First-principles data

crystal, space group, system, measured, theory, result
rutile iridium dioxide, -, under 4.5 GPa, -, GGA-PBEsol, (ρλ)_c 15.31 10⁻¹⁶ Ω m²
gallium(III) nitride (GaN), -, -2.25% (0001) biaxial strain, "GaN (P63mc): thermal conductivity = 2 W/(cm K) (single crystal, 1e+18 carriers per cm³, in the basal plane, 298 K, n-type, laser flash); unstrained GaN (wurtzite, P63mc): thermal conductivity = 2.25 W/(cm K) (300 K), thermal conductivity = 225 W/(m K) (along c, low defect density, natural isotopes)", GGA-PBEsol, wavenumber of the lowest-lying optical phonon at the Brillouin zone centre (negative if imaginary) 132.4 cm^-1; mean κ_lat (T = 300 K) 263.1 W/(m K); κ_ph(300 K) perpendicular to the c axis 264.1 W/(m K); c-axis lattice thermal conductivity at 300 K 261.1 W/(m K); mean κ_lat of the monoisotopic crystal at T = 300 K 350.4 W/(m K)
WC-type molybdenum monocarbide, -, -, -, LDA, N(E) within ~0.4 eV of E_F 0.225 states/eV per atom
HfGeN2, "R3m, no. 160", -, -, GGA-PBEsol, bulk modulus 165 GPa
HfSiC2, "P3m1, no. 156", under 4 GPa, -, GGA-PBEsol, calculated direct band gap 1.296 eV
GaAl2PN4, I-42m, -, -, GGA-PBEsol, N(E) within ~0.2 eV of E_F 0.162 states/eV per atom
2H-LiNbS2, -, uniaxial strain ∥ [0001]: -1.5%, -, PET-MAD-S 1.6 (machine-learned potential), "ΔE vs. the undeformed cell 1.445 meV atom⁻¹; σ (uniaxial, tension positive) -1.983 GPa"
NaCl-type strontium sulphide, -, +3.6% (001) biaxial strain, "unstrained SrS (NaCl type, Fm-3m): density = 3.7 g/cm³", GGA-PBEsol, ρ_calc 3.521 g/cm3; mean nearest-neighbour (NN) spacing 2.953 Å; shortest S–neighbor distance in the first coordination shell 2.953 Å; maximum first-shell bond length around sulfur 3.092 Å; out-of-plane strain normal to (001) -1.046 %